Relaxed structures from a DFT study of N on O's site near the interface of amorphous Al2O3 on amorphous In3GaZn2O8

They can include metastable forms and reference structures, such as a clean host or a free molecule. Learned potentials proposed many of the starting structures, and made any amorphous part.

A periodic cell (Al52Ga10In30NO157Zn20, charge +3, net moment 2 μB), relaxed in r2SCAN:
270
Lattice="11 0 0 0 11 0 0 0 26.1985" pbc="T T T"
O 0.297 10.001 0.243
O 7.552 9.385 0.286
In 8.24 3.333 0.428
In 2.589 3.781 0.596
Zn 6.813 0.134 0.691
Zn 3.513 0.365 0.705
O 5.59 7.156 0.695
O 9.194 5.026 0.964
Ga 5.792 5.259 1.048
In 9.421 9.022 1.016
In 0.02 5.992 1.058
In 3.494 7.421 1.094
O 6.01 3.076 1.215
O 1.324 7.659 1.188
O 3.909 5.207 1.406
Zn 0.015 2.588 1.635
O 3.251 9.704 1.698
O 3.279 2.098 1.855
O 9.181 2.158 1.913
Zn 1.343 9.612 1.954
O 0.948 4.232 2.243
O 9.689 7.313 2.334
O 5.928 10.98 2.435
O 0.862 0.878 2.513
Zn 8.581 5.537 2.714
O 6.651 5.651 2.739
O 8.966 10.265 2.734
In 5.3 2.003 2.854
O 3.91 7.302 3.161
Ga 10.411 0.168 3.424
Ga 2.349 1.587 3.403
Zn 4.125 5.24 3.387
In 4.304 9.505 3.482
Zn 8.801 2.647 3.722
O 0.335 9.494 3.723
Ga 10.187 7.941 3.993
O 3.71 0.526 4.119
O 9.443 4.456 4.118
In 7.318 10.557 4.063
O 7.071 1.764 4.184
O 4.782 3.602 4.168
In 0.622 4.544 4.332
In 6.6 6.891 4.494
O 6.004 8.974 4.548
Zn 2.56 7.151 4.628
O 10.025 1.353 4.742
O 0.522 6.873 4.699
O 1.769 2.657 4.784
O 2.64 5.252 4.75
O 8.591 7.799 4.91
O 3.171 8.845 5.289
Zn 1.374 9.548 5.442
In 6.275 3.103 5.603
O 7.1 5.078 5.629
O 5.113 6.654 5.991
Zn 3.737 0.463 6.104
O 7.932 10.48 6.099
In 3.212 3.907 6.171
Zn 1.148 1.701 6.354
O 0.103 4.601 6.384
In 9.03 4.753 6.353
O 4.562 2.22 6.492
In 9.136 1.056 6.622
O 10.867 9.112 6.628
O 8.075 2.853 6.748
Zn 0.176 6.636 6.67
O 1.922 10.934 6.651
In 4.788 8.495 6.765
In 8.79 8.614 6.942
Zn 5.981 5.538 7.317
O 4.738 10.465 7.428
O 9.392 6.621 7.458
O 10.886 1.087 7.715
O 2.108 2.861 7.699
O 6.886 8.582 7.828
O 4.409 4.475 7.921
O 2.382 6.011 7.922
N 1.669 7.024 7.91
Ga 0.469 10.266 8.011
In 6.595 10.781 8.314
O 8.358 0.803 8.589
In 4.049 2.39 8.618
O 7.189 4.998 8.659
O 4.282 7.975 8.793
O 5.995 1.773 9.032
In 7.762 2.968 8.959
O 9.65 3.976 9.039
O 9.775 9.524 9.014
In 0.472 3.048 9.059
Zn 8.923 5.788 9.223
O 1.557 9.743 9.465
In 3.811 9.867 9.595
O 3.311 0.833 9.743
In 6.28 7.814 9.725
In 3.825 5.321 9.788
Zn 1.531 7.843 9.835
O 5.977 9.902 10.195
O 1.798 4.096 10.344
In 9.315 0.344 10.392
O 0.01 1.473 10.417
O 8.212 7.219 10.429
Ga 9.713 8.329 10.446
Zn 1.655 0.555 10.628
O 4.377 3.332 10.604
O 10.955 7.002 10.626
O 5.418 6.262 10.829
O 2.641 6.704 10.922
Zn 5.83 1.971 11.004
O 7.953 1.995 10.956
Ga 2.855 3.135 11.652
O 9.643 9.7 11.711
O 3.612 9.417 11.8
In 1.073 5.565 11.895
In 4.267 7.279 12.24
Zn 5.554 10.116 12.216
O 2.147 1.566 12.26
Zn 7.684 6.588 12.282
In 8.951 2.973 12.441
O 10.682 4.037 12.521
O 5.434 1.001 12.555
O 7.717 4.72 12.737
O 6.142 8.253 12.663
O 2.878 4.572 12.77
O 10.037 1.359 13.367
Ga 9.891 9.059 13.435
Ga 0.875 1.493 13.584
O 8.646 7.675 13.592
In 2.498 9.446 13.599
O 0.595 8.437 13.76
O 0.74 5.778 14.015
O 3.34 7.527 13.994
Ga 5.893 1.672 14.188
O 5.418 3.566 14.187
O 7.689 2.437 14.307
Al 7.069 4.186 14.276
Al 10.958 4.263 14.27
Zn 3.687 4.373 14.446
O 1.416 10.992 14.474
In 7.006 8.594 14.587
O 1.008 2.93 14.722
O 6.362 10.585 14.671
O 9.4 9.99 14.943
Al 0.676 7.169 15.015
In 9.147 1.089 15.302
O 9.554 4.426 15.322
O 7.175 5.583 15.404
O 3.068 9.387 15.684
Al 3.601 7.638 15.846
O 4.005 5.774 15.893
O 10.131 7.276 15.916
O 5.573 7.687 15.94
O 5.266 1.529 15.978
Al 8.89 5.971 15.992
O 1.887 6.904 16.23
Al 1.829 10.53 16.211
O 3.01 3.535 16.27
Al 6.154 0.042 16.367
Al 9.7 8.976 16.408
Al 1.246 2.65 16.531
Al 5.685 5.875 16.464
O 7.995 8.48 16.62
O 10.42 2.076 16.688
Al 2.357 5.217 16.714
O 7.833 0.399 16.835
O 2.079 1.137 16.826
Al 4.534 2.85 16.942
O 0.301 9.72 16.886
O 0.676 4.351 17.011
Al 9.767 3.673 17.244
O 5.685 4.185 17.236
O 5.469 9.829 17.42
Al 6.486 8.268 17.518
O 8.835 5.236 17.615
O 8.02 2.912 17.741
O 3.821 7.748 17.866
O 6.545 6.429 17.991
Al 7.226 4.456 18.115
O 2.576 10.264 18.197
Al 7.884 1.287 18.359
O 4.168 2.036 18.442
Al 4.051 9.397 18.358
O 2.537 5.31 18.459
Al 0.817 9.624 18.62
Al 2.522 1.128 18.673
O 1.409 2.578 18.726
Al 2.667 6.971 18.958
O 10.184 3.523 19.095
Al 1.07 4.383 19.053
O 6.432 0.647 19.165
O 1.295 8.027 19.174
O 10.091 9.104 19.179
O 6.781 8.562 19.271
O 9.287 0.912 19.36
O 0.023 5.779 19.444
O 0.747 0.208 19.494
Al 10.845 1.874 19.456
Al 7.17 6.829 19.711
O 7.434 4.75 19.87
Al 9.395 5.055 19.879
Al 10.618 7.459 19.893
Al 5.019 1.579 19.953
O 8.883 6.829 20.032
O 4.487 9.383 20.151
Al 9.425 10.355 20.212
Al 6.336 10.027 20.285
O 3.294 0.908 20.391
O 3.385 6.799 20.556
O 1.818 4.296 20.866
O 5.894 6.422 20.902
O 5.84 2.867 20.959
O 7.931 10.224 21.062
O 0.406 1.889 21.205
Al 6.094 4.663 21.309
Al 4.777 7.791 21.296
Al 0.908 0.176 21.369
O 5.516 0.393 21.389
O 2.047 9.829 21.55
Al 3.746 10.518 21.462
O 9.763 4.632 21.578
Al 2.9 5.49 21.628
O 0.095 7.443 21.617
O 10.38 10.369 21.679
Al 1.35 3.061 22.026
O 6.104 8.816 22.002
O 4.321 4.595 22.238
Al 6.445 1.714 22.258
Al 1.66 8.128 22.368
Al 0.054 5.72 22.463
O 8.12 2.231 22.642
O 3.571 8.219 22.608
Al 7.532 9.556 22.641
O 7.135 4.806 22.835
O 1.817 6.266 22.785
Al 8.77 4.017 22.916
O 2.719 2.381 22.991
O 0.555 3.965 23.259
O 3.912 10.886 23.295
O 0.908 0.407 23.423
Al 10.435 9.99 23.382
Al 4.101 3.368 23.495
O 8.955 8.866 23.461
O 7.013 0.044 23.595
O 5.552 2.353 23.691
Al 2.554 0.819 23.843
O 9.814 5.826 23.765
O 0.719 8.797 23.862
Al 8.438 1.387 24.204
O 4.989 6.41 24.22
Al 4.108 7.872 24.22
Al 6.524 5.684 24.258
Al 5.359 10.768 24.308
Al 9.221 7.326 24.355
O 9.755 0.244 24.58
O 9.253 3.29 24.569
O 5.344 9.074 24.841
Al 10.989 3.749 24.874
O 7.545 7.04 24.858
O 3.984 3.357 25.29
Al 0.424 0.581 25.361
O 2.786 8.016 25.372
O 2.237 0.611 25.532
Al 5.648 2.565 25.599
O 6.547 4.513 25.611
Al 1.014 8.389 25.595
O 7.419 1.683 25.661
O 5.126 0.72 25.821
O 1.029 4.846 25.82
O 10.271 7.65 25.773
Al 6.513 8.143 25.799
O 0.298 2.288 25.905

A periodic cell (Al52Ga10In30NO157Zn20, charge +4, net moment 1 μB), relaxed in r2SCAN:
270
Lattice="11 0 0 0 11 0 0 0 26.1985" pbc="T T T"
O 0.276 10.004 0.237
O 7.551 9.394 0.256
In 8.232 3.332 0.422
In 2.591 3.797 0.585
Zn 6.804 0.132 0.677
Zn 3.494 0.363 0.681
O 5.59 7.18 0.689
O 9.177 5.026 0.975
Ga 5.793 5.288 1.036
In 0.004 5.999 1.031
In 9.409 9.018 1.001
In 3.49 7.443 1.078
O 6.016 3.071 1.201
O 1.317 7.665 1.171
O 3.909 5.227 1.386
Zn 0.021 2.595 1.618
O 3.239 9.714 1.702
O 3.27 2.094 1.834
O 9.192 2.15 1.899
Zn 1.331 9.613 1.942
O 0.947 4.243 2.225
O 9.685 7.312 2.326
O 5.921 10.961 2.423
O 0.864 0.881 2.5
Zn 8.545 5.557 2.71
O 8.956 10.275 2.713
In 5.298 1.982 2.822
O 6.615 5.674 2.763
O 3.913 7.32 3.153
Ga 10.401 0.18 3.39
Ga 2.349 1.595 3.39
Zn 4.146 5.246 3.359
In 4.3 9.514 3.487
Zn 8.793 2.631 3.702
O 0.319 9.503 3.724
Ga 10.182 7.941 3.986
O 3.709 0.539 4.127
O 4.767 3.585 4.119
O 9.428 4.449 4.101
In 7.323 10.534 4.058
O 7.065 1.742 4.167
In 0.624 4.578 4.298
In 6.564 6.924 4.538
Zn 2.542 7.167 4.581
O 5.989 8.998 4.564
O 10.018 1.338 4.736
O 2.659 5.271 4.722
O 0.522 6.88 4.699
O 1.752 2.659 4.771
O 8.561 7.896 4.867
O 3.161 8.83 5.314
Zn 1.363 9.546 5.414
In 6.268 3.137 5.538
O 7.068 5.106 5.657
Zn 3.74 0.508 6.102
In 3.15 3.908 6.141
O 5.116 6.723 6.095
O 7.918 10.472 6.147
Zn 1.128 1.682 6.338
In 9.052 4.712 6.29
O 0.151 4.643 6.351
O 4.555 2.303 6.497
In 9.146 1.066 6.618
O 1.927 10.922 6.624
O 8.049 2.841 6.683
Zn 0.195 6.658 6.72
O 10.969 8.93 6.696
In 4.668 8.521 6.886
In 8.754 8.598 6.931
O 9.282 6.598 7.317
Zn 5.947 5.551 7.377
O 4.709 10.523 7.467
O 10.895 1.021 7.711
O 2.085 2.854 7.671
O 6.835 8.578 7.938
O 4.202 4.647 7.96
Ga 0.516 10.22 7.993
In 6.625 10.789 8.238
O 8.363 0.832 8.578
In 4.059 2.475 8.598
O 0.978 6.67 8.617
O 7.116 4.953 8.726
O 9.629 3.91 8.829
In 7.749 2.949 8.909
O 3.988 8.169 8.915
O 5.979 1.755 8.988
In 0.487 3.079 9.048
O 9.757 9.551 8.963
Zn 8.895 5.757 9.079
N 0.048 6.317 9.503
O 1.569 9.799 9.503
Zn 2.159 7.897 9.739
In 3.912 10.145 9.725
O 3.204 1.054 9.836
In 6.391 7.99 9.945
In 3.924 5.228 9.964
O 6.028 10.066 10.22
In 9.302 0.374 10.377
O 1.897 3.933 10.405
O 8.364 7.212 10.415
Ga 9.777 8.418 10.4
O 10.94 1.582 10.454
Zn 1.493 0.482 10.607
O 4.524 3.3 10.619
O 0.176 7.164 10.622
O 5.477 6.355 10.788
Zn 5.961 1.929 10.987
O 7.983 2.016 10.952
O 2.714 6.572 11.09
Ga 2.997 2.802 11.588
O 9.739 9.725 11.695
O 3.691 9.47 11.851
In 1.344 5.278 12.109
Zn 8.033 6.434 12.226
O 2.134 1.328 12.261
In 4.377 7.357 12.264
In 9.088 2.927 12.425
O 6.239 8.33 12.538
O 5.402 1.163 12.626
Zn 5.59 10.231 12.564
O 10.711 4.107 12.726
O 7.862 4.658 12.742
O 3.029 4.191 12.801
O 10.037 1.222 13.303
Ga 9.955 9.066 13.431
O 8.744 7.648 13.533
Ga 0.864 1.392 13.576
In 2.508 9.441 13.594
O 0.636 8.349 13.683
O 3.388 7.52 13.992
Ga 5.938 1.986 14.16
O 1 5.654 14.177
O 7.798 2.411 14.312
O 5.683 3.812 14.325
Al 7.469 4.268 14.427
Zn 3.842 4.387 14.452
In 7.045 8.392 14.531
O 1.34 10.889 14.501
Al 10.998 4.264 14.568
O 6.321 10.348 14.562
O 0.962 2.785 14.71
Al 0.767 7.151 14.999
O 9.401 9.914 14.967
In 9.184 1.025 15.279
O 9.334 4.47 15.282
O 7.207 5.753 15.42
O 3.135 9.409 15.662
O 5.27 1.521 15.864
O 3.999 5.775 15.885
O 10.243 7.248 15.9
Al 3.636 7.654 15.856
O 5.582 7.678 15.936
Al 8.831 6.175 16.147
O 3.015 3.521 16.239
Al 1.858 10.498 16.218
Al 6.11 10.98 16.196
O 1.933 6.983 16.267
Al 5.681 5.85 16.448
Al 9.77 8.918 16.42
Al 1.253 2.626 16.509
O 0.587 4.382 16.604
Al 2.314 5.219 16.617
O 8.103 8.189 16.626
O 7.775 0.356 16.746
O 10.382 2.069 16.695
O 2.084 1.114 16.806
Al 4.535 2.827 16.905
O 0.334 9.698 16.886
Al 9.696 3.661 17.227
O 5.684 4.166 17.221
O 5.508 9.817 17.367
Al 6.507 8.237 17.497
O 7.992 2.904 17.726
O 8.83 5.237 17.666
O 3.858 7.738 17.861
O 6.518 6.399 18.005
Al 7.194 4.449 18.142
O 2.603 10.243 18.171
Al 7.85 1.246 18.285
Al 4.09 9.394 18.329
O 4.179 2.004 18.397
O 2.427 5.293 18.377
Al 2.519 1.123 18.641
O 1.402 2.634 18.603
Al 0.845 9.619 18.616
Al 2.657 6.953 18.901
O 10.206 3.54 19.046
O 10.101 9.109 19.148
O 6.431 0.633 19.151
Al 1.093 4.376 19.182
O 1.298 8.018 19.168
O 6.795 8.565 19.239
O 9.281 0.891 19.275
O 0.781 0.242 19.427
Al 10.834 1.867 19.368
O 0.029 5.774 19.462
Al 7.164 6.833 19.712
Al 5.022 1.578 19.929
O 7.432 4.743 19.884
Al 9.381 5.064 19.853
Al 10.619 7.467 19.886
O 8.882 6.838 20.006
O 4.492 9.387 20.123
Al 9.409 10.357 20.174
Al 6.334 10.029 20.269
O 3.282 0.927 20.364
O 3.389 6.763 20.501
O 5.827 2.87 20.943
O 1.857 4.27 20.87
O 5.892 6.425 20.9
O 7.928 10.232 21.043
O 0.417 1.917 21.12
Al 0.915 0.202 21.329
Al 6.088 4.664 21.314
Al 4.765 7.791 21.263
O 5.505 0.399 21.367
Al 3.744 10.531 21.43
O 2.044 9.836 21.505
O 9.76 4.635 21.552
Al 2.913 5.501 21.63
O 0.073 7.465 21.611
O 10.386 10.389 21.624
Al 1.341 3.044 22.03
O 6.097 8.822 21.967
Al 6.442 1.717 22.242
O 4.324 4.603 22.243
Al 1.647 8.143 22.345
Al 0.032 5.733 22.447
O 8.116 2.244 22.627
O 3.556 8.198 22.574
Al 7.521 9.562 22.621
O 7.129 4.811 22.833
O 1.794 6.27 22.753
Al 8.77 4.034 22.908
O 2.717 2.384 22.986
O 0.536 3.964 23.241
Al 10.432 10.008 23.333
O 3.904 10.879 23.265
O 0.903 0.439 23.352
O 8.955 8.879 23.426
Al 4.1 3.367 23.491
O 7.005 0.053 23.569
O 5.548 2.348 23.68
O 9.785 5.831 23.737
Al 2.545 0.81 23.814
O 0.72 8.828 23.84
Al 8.436 1.399 24.187
O 4.98 6.421 24.219
Al 4.099 7.883 24.196
Al 6.516 5.694 24.251
Al 9.21 7.34 24.328
Al 5.35 10.78 24.286
O 9.76 0.254 24.542
O 9.25 3.293 24.562
O 7.537 7.056 24.836
O 5.337 9.084 24.811
Al 10.988 3.736 24.862
Al 0.411 0.575 25.349
O 3.982 3.356 25.283
O 2.778 8.031 25.353
O 2.22 0.567 25.495
O 7.416 1.683 25.646
Al 5.644 2.561 25.591
O 6.545 4.531 25.611
Al 1.006 8.403 25.575
O 10.267 7.652 25.747
O 5.115 0.721 25.807
O 1.018 4.843 25.804
Al 6.504 8.157 25.776
O 0.306 2.28 25.89

A periodic cell (Al52Ga10In30NO157Zn20, charge +5), relaxed in r2SCAN:
270
Lattice="11 0 0 0 11 0 0 0 26.1985" pbc="T T T"
O 0.299 10.065 0.227
O 7.543 9.394 0.251
In 8.264 3.318 0.396
In 2.587 3.825 0.535
Zn 6.781 0.119 0.678
Zn 3.484 0.406 0.684
O 5.613 7.165 0.673
O 9.234 5 0.955
Ga 5.797 5.274 1.023
In 0.031 6.051 1.026
In 9.42 9.087 0.969
In 3.52 7.468 1.077
O 6.033 3.086 1.206
O 1.347 7.717 1.19
O 3.91 5.24 1.378
Zn 0.028 2.669 1.572
O 3.254 9.752 1.703
O 3.286 2.144 1.832
O 9.222 2.139 1.912
Zn 1.341 9.671 1.931
O 0.962 4.292 2.213
O 9.656 7.351 2.288
O 5.921 10.996 2.441
O 0.874 0.937 2.472
Zn 8.546 5.606 2.648
O 8.95 10.298 2.712
In 5.299 2.02 2.828
O 6.622 5.677 2.755
O 3.979 7.35 3.155
Ga 10.383 0.268 3.33
Zn 4.13 5.248 3.336
Ga 2.348 1.646 3.371
In 4.319 9.565 3.48
Zn 8.798 2.686 3.686
O 0.298 9.574 3.706
Ga 10.165 8.006 3.925
O 3.703 0.585 4.126
O 4.765 3.614 4.144
O 9.43 4.503 4.069
In 7.329 10.576 4.053
O 7.081 1.783 4.183
In 0.634 4.636 4.266
In 6.516 6.959 4.497
O 0.541 6.943 4.588
Zn 2.58 7.207 4.552
O 6.003 9.039 4.572
O 10.039 1.389 4.728
O 2.664 5.314 4.721
O 1.749 2.713 4.756
O 8.585 7.885 4.884
O 3.174 8.871 5.312
Zn 1.366 9.572 5.353
In 6.285 3.174 5.548
O 7.042 5.161 5.648
Zn 3.736 0.539 6.091
In 3.155 3.924 6.115
O 5.094 6.77 6.097
O 7.927 10.508 6.148
In 9.039 4.819 6.207
Zn 1.107 1.716 6.294
O 0.138 4.769 6.328
O 4.568 2.327 6.5
In 9.145 1.121 6.59
Zn 0.163 6.762 6.575
O 1.907 10.953 6.575
O 8.103 2.932 6.689
O 0.036 8.876 6.711
In 4.646 8.552 6.915
In 8.736 8.632 6.924
Zn 5.905 5.576 7.358
O 9.303 6.647 7.365
O 4.675 10.565 7.506
O 2.077 2.863 7.647
O 10.895 1.044 7.697
O 6.82 8.624 7.949
Ga 0.567 10.253 7.932
O 4.17 4.678 7.968
In 6.636 10.824 8.227
O 8.37 0.89 8.551
In 4.068 2.517 8.587
O 7.053 4.949 8.713
O 1.157 6.627 8.663
In 7.77 2.978 8.909
O 9.694 9.575 8.915
O 5.985 1.772 8.97
O 9.653 3.977 9.024
O 4.076 8.21 9.001
In 0.491 3.037 9.057
Zn 8.798 5.758 9.055
N 0.167 6.572 9.373
O 1.597 9.861 9.434
In 3.945 10.25 9.703
O 3.196 1.152 9.927
In 6.277 8.021 9.934
In 3.944 5.208 9.994
Zn 2.309 8.105 10.155
O 6.039 10.126 10.248
In 9.295 0.397 10.346
O 1.923 3.832 10.418
O 8.316 7.189 10.403
O 0.243 7.382 10.405
Ga 9.612 8.475 10.36
O 10.944 1.567 10.472
Zn 1.453 0.409 10.646
O 4.578 3.308 10.615
O 5.48 6.354 10.85
Zn 6.001 1.974 10.991
O 7.987 2.008 10.956
O 2.675 6.441 11.158
Ga 3.061 2.612 11.529
O 3.328 9.247 11.635
O 9.725 9.733 11.671
In 1.438 5.046 12.201
Zn 8.059 6.346 12.205
O 2.127 1.187 12.298
In 4.354 7.329 12.308
In 9.1 2.89 12.446
O 5.384 1.171 12.621
O 6.126 8.44 12.555
Zn 5.794 10.318 12.604
O 7.842 4.599 12.737
O 3.07 3.933 12.838
O 10.675 4.124 12.785
O 10.028 1.181 13.31
O 8.674 7.662 13.442
Ga 9.938 9.037 13.411
Ga 0.856 1.335 13.607
O 0.602 8.269 13.621
In 2.456 9.419 13.575
O 3.343 7.509 14.003
Ga 5.933 1.976 14.185
O 1.095 5.557 14.242
O 7.794 2.373 14.317
O 5.692 3.796 14.346
Al 7.477 4.24 14.442
Zn 3.833 4.302 14.487
In 7.028 8.369 14.54
O 1.269 10.814 14.529
Al 10.988 4.229 14.639
O 6.394 10.369 14.586
O 0.937 2.734 14.729
Al 0.775 7.101 14.964
O 9.389 9.87 14.952
In 9.175 0.987 15.295
O 9.301 4.441 15.286
O 7.193 5.744 15.409
O 3.135 9.401 15.638
O 10.224 7.202 15.829
O 5.263 1.502 15.881
O 3.979 5.755 15.87
Al 3.618 7.643 15.867
O 5.57 7.659 15.93
Al 8.81 6.149 16.159
Al 1.845 10.452 16.238
Al 6.122 10.972 16.226
O 2.996 3.495 16.254
O 1.91 6.985 16.271
Al 5.664 5.825 16.443
Al 9.772 8.87 16.394
Al 1.234 2.591 16.535
O 0.554 4.352 16.598
Al 2.288 5.207 16.597
O 8.106 8.142 16.623
O 10.359 2.042 16.718
O 7.786 0.33 16.778
O 2.063 1.076 16.811
Al 4.517 2.803 16.927
O 0.315 9.647 16.903
O 5.667 4.146 17.229
Al 9.668 3.626 17.262
O 5.504 9.789 17.364
Al 6.505 8.21 17.5
O 7.971 2.878 17.748
O 8.816 5.212 17.672
O 3.849 7.719 17.849
O 6.508 6.375 18.004
Al 7.178 4.429 18.154
O 2.589 10.201 18.165
Al 7.845 1.221 18.315
Al 4.088 9.371 18.336
O 4.157 1.966 18.406
O 2.401 5.279 18.358
Al 2.495 1.084 18.649
O 1.384 2.614 18.595
Al 0.827 9.585 18.636
Al 2.652 6.931 18.897
O 10.188 3.518 19.075
O 6.417 0.602 19.164
Al 1.093 4.356 19.194
O 1.29 7.985 19.187
O 6.796 8.543 19.238
O 10.103 9.086 19.197
O 9.276 0.873 19.303
O 0.782 0.224 19.428
Al 10.826 1.846 19.381
O 0.024 5.742 19.508
Al 7.162 6.814 19.716
Al 4.998 1.538 19.935
O 7.427 4.712 19.896
Al 9.374 5.043 19.892
Al 10.615 7.442 19.921
O 8.876 6.814 20.017
O 4.489 9.357 20.125
Al 9.406 10.34 20.204
Al 6.331 9.994 20.286
O 3.265 0.883 20.373
O 3.406 6.739 20.484
O 5.807 2.837 20.938
O 1.889 4.24 20.855
O 5.895 6.401 20.9
O 0.425 1.906 21.125
O 7.923 10.213 21.062
Al 0.92 0.19 21.336
Al 6.069 4.639 21.306
Al 4.77 7.766 21.259
O 5.484 0.358 21.378
O 2.029 9.81 21.512
Al 3.732 10.485 21.45
O 9.722 4.646 21.614
Al 2.927 5.482 21.615
O 0.058 7.439 21.648
O 10.387 10.394 21.648
Al 1.371 3.024 22.026
O 6.109 8.791 21.961
Al 6.41 1.674 22.228
O 4.338 4.591 22.236
Al 1.648 8.126 22.355
Al 0.064 5.709 22.484
O 8.1 2.152 22.58
O 3.569 8.201 22.565
Al 7.53 9.524 22.636
O 1.83 6.266 22.738
Al 8.695 3.882 22.834
O 7.123 4.763 22.82
O 2.751 2.368 22.967
O 0.586 3.967 23.219
O 3.893 10.856 23.291
O 0.91 0.442 23.372
O 8.976 8.857 23.441
Al 10.447 10.003 23.353
Al 4.119 3.358 23.484
O 7.005 0.017 23.588
O 5.56 2.327 23.679
Al 2.553 0.821 23.828
O 0.739 8.826 23.849
O 9.989 5.825 23.908
Al 8.401 1.342 24.176
Al 6.545 5.674 24.238
O 5.018 6.42 24.203
Al 4.116 7.872 24.186
Al 5.347 10.762 24.3
Al 9.273 7.328 24.356
O 9.755 0.252 24.547
O 9.206 3.296 24.496
Al 10.913 3.91 24.813
O 7.584 7.028 24.825
O 5.357 9.065 24.806
Al 0.397 0.667 25.329
O 4.008 3.37 25.273
O 2.803 8.044 25.354
O 2.208 0.688 25.517
Al 5.658 2.565 25.59
O 6.564 4.515 25.603
Al 1.035 8.441 25.585
O 7.419 1.671 25.651
O 5.114 0.721 25.813
O 0.239 2.385 25.845
O 1.042 4.911 25.791
O 10.292 7.708 25.782
Al 6.531 8.133 25.755
